DFT results

Crystal  Symmetry  Case  Theory  Result
Hf$_4$CoNi$_3$Si$_4$  Pm  -  r²SCAN  theoretical density 10.25 g/cm³; mean NN distance 2.444 Å; unit-cell parameter a 6.388 Å; b-axis length 3.767 Å; c-axis lattice parameter 7.147 Å; ∠(a, c) of the conventional cell 90.15 °
CoV  Pm$\bar{3}$m  +0.5% [110] uniaxial strain  GGA-PBEsol  theoretical density 7.816 g/cm³; mean NN distance 2.471 Å; smallest first-neighbour distance of vanadium 2.471 Å; longest V–neighbour distance in the first coordination sphere 2.479 Å; mean lateral strain ε$_{lat}$ -0.182 %